rev-vdW-DF2 gives MeSO3H adsorbed on Ru(0001), with a full layer of H in fcc hollows (undissociated, 0.99 molecules/nm²) (remark: not checked against measurements) an adsorption energy, defined as E(adsorbate/surface) − E(surface) − E(free adsorbate) of -0.36 eV. RPBE//rev-vdW-DF2 predicts that MoH2Cp2 adsorbed on Mo(110) precovered with 4.6 H per nm² (surface cell area 1.75 nm²) (remark: the same calculation in rev-vdW-DF2 missed its lab check on clean surfaces) has an energy of adsorption (negative = exothermic) of -2.25 eV. rev-vdW-DF2 gives Al(N(CH3)2)Cl adsorbed on Al-terminated γ-TiAl(110) a net QTAIM charge on the adsorbate of -0.67 e, an adsorbate-induced work function change, one adsorbate per 1.37 nm² of -0.05 eV and an upper end of the adsorbate's harmonic vibrational spectrum of 2987 1/cm. r2SCAN + Boltzmann transport with a constant mean free path predicts that LiRuIn2 (space group Fm-3m) (after r2SCAN structural relaxation) (remark: this method missed its lab check; the mean Hall coefficient's sign depends on the scattering that is assumed) has an ordinary Hall coefficient R_0 in the weak-field limit at 295 K (negative for electron-like carriers) of -0.567 ×10⁻¹⁰ m³/C. LAK on r2SCAN geometries predicts that SiGe (F-43m) with In on 6.25% of the Ge sites (1.5×10²¹ cm⁻³) (ordered alloy, periodic array of neutral dopants, at the undoped r2SCAN lattice, no spin-orbit coupling) (remark: not checked against measurements) has a number of free holes per dopant atom of 1. r2SCAN meta-GGA predicts that a Ga atom (neighbours O at 1.80, 1.84 and 1.86 Å; H at 1.60 Å; nearest metal In at 2.83 Å; 1.6 Å from the defect) at an O vacancy holding one H (charge +1; as H on metal; the missing O was bonded to 2 Ga and 1 Zn; nearest metals Ga at 1.7 Å, Ga at 1.9 Å, Zn at 2.0 Å, In at 3.2 Å and Zn at 3.4 Å) in amorphous multicomponent oxide with In, Ga and Zn cations in a mole ratio of 1:1:2 (remark: not checked against measurements; a learned potential made the glass; without the cell's charged background, about 0.2 eV higher per unit of positive charge; with the core hole its sign may differ) has an initial-state chemical shift of the Ga 1s binding energy from its mean in the defect-free film of 0.39 eV and an initial-state ΔBE(Ga 1s) vs. the same atom without the defect of 0.67 eV. r2SCAN ΔSCF on r2SCAN+rVV10 geometries gives a surface Si atom (bonded to 2 Si and 4 Ti, and to Mo of the adsorbate; 0.1 Å below the adsorbate-free surface's top heavy atom; one of 2 alike) beside reacted MoF6 (split into F4Mo (on Si and Ti) and 2 × F (on Ti)) on clean C54-TiSi2(001) (surface concentration Γ = 0.64 nm⁻²) (remark: its lab check passed, but had no case like this; the thin slab distorts; the surface is metastable, as it has a lower form; other products may be lower) a Si 2p3/2 core-level binding energy (CLBE, Fermi-level reference, aligned to one measured peak) of 99.12 eV, a XPS chemical shift of Si 2p3/2 from the substrate component of 0.14 eV, an initial-state part of BE(Si 2p3/2) − BE(substrate Si 2p3/2) of 0.17 eV and a final-state term of ΔE_B(Si 2p3/2) relative to the substrate peak of -0.03 eV. r2SCAN meta-GGA gives an extra Mo atom in amorphous Nb2O5 (charge +2, mean over cells' lowest sites) (remark: this method missed its lab check; a learned potential made the glass) a nearest-neighbor distance of Mo of 1.97 Å. r2SCAN meta-GGA gives an In atom (bonded to 6 O at 2.09 to 2.60 Å) in InGaZnO4 in the amorphous state (non-defective cell, melt-quench realization 2) (remark: such values missed their lab check, which had only other elements; a learned potential made the glass) a ¹¹⁵In quadrupolar coupling constant C_Q of 124 MHz and a η_Q of 0.40. r2SCAN with half a core hole predicts that an O atom (neighbours Zn at 1.98 Å (which has 5 O), In at 2.13 Å (6 O), In at 2.15 Å (6 O), In at 2.22 Å (7 O)) in amorphous In-Ga-Zn oxide (In:Ga:Zn = 10:1:1) (defect-free, quenched sample 3, 1 eV broadening, energy scale calibrated to ZnO's measured peak) (remark: such values missed their lab check; a learned potential made the glass) has an E_onset (O K-edge, σ = 0.25 Mb) of 531.53 eV, a spectral centroid E_c of the oxygen K-edge absorption in the range 528 to 548 eV of 538.79 eV, an O K-edge XANES peak energy (peak 1 of 2) of 533.9 eV and an O K-edge photoabsorption peak location (no. 2 of 2) of 539.5 eV. binary-encounter-Bethe (BEB) theory on Hartree-Fock orbitals with an ωB97M-V threshold gives gaseous ZnMe(StBu) (name: (tert-butanethiolato)(methyl)zinc) (remark: not checked against measurements) a total ionisation cross section σ_ion for 70 eV electrons of 20.0 Å², a total ionisation cross section σ_ion for 100 eV electrons of 19.4 Å², a total ionisation cross section σ_ion for 200 eV electrons of 15.5 Å², a total ionisation cross section σ_ion for 500 eV electrons of 9.25 Å² and a total ionisation cross section σ_ion for 1000 eV electrons of 5.69 Å². DFT (PBEsol) gives pseudomorphic Hf on monolayer MoS2 (remark: the same calculation in r2SCAN+rVV10 missed its lab check on wetting) an energy per atom to add ML 1, referenced to strain-free bulk metal (negative if wetting) of 0.91 eV, an energy per atom to add ML 2, referenced to strain-free bulk metal of -0.22 eV, an energy per atom to add ML 3, referenced to strain-free bulk metal of 0.02 eV, a first-monolayer wetting energy per unit area relative to the bulk metal (negative = wetting) of 1.71 J/m2 and an E_b(1 ML) = (E_slab + N E_atom − E_ML/slab)/N of 6.15 eV.